hexagonal EuRh6Si4 (P-6m2) | DFT (r2SCAN) | interband ε2 (0.5 eV) 41 | interband ε2 (0.75 eV) 39 | interband ε2 (1 eV) 33 | interband ε2 (1.25 eV) 29 | interband ε2 (1.5 eV) 24 | interband ε2 (2 eV) 23
Mn2RhPt (I4/mmm) | DFT (r2SCAN) | interband ε2 (0.5 eV) 34 | interband ε2 (0.75 eV) 27 | interband ε2 (1 eV) 25 | interband ε2 (1.25 eV) 23 | interband ε2 (1.5 eV) 25 | interband ε2 (2 eV) 40
cubic uranium monobismuthide (Pm-3m) | r2SCAN+rVV10 | interband ε2 (0.5 eV) 32 | interband ε2 (0.75 eV) 25 | interband ε2 (1 eV) 29 | interband ε2 (1.25 eV) 25 | interband ε2 (1.5 eV) 20 | interband ε2 (2 eV) 21
orthorhombic Ag2ICl2 (Immm) | r2SCAN+rVV10 | interband ε2 (3 eV) 0.19 | interband ε2 (5 eV) 2.7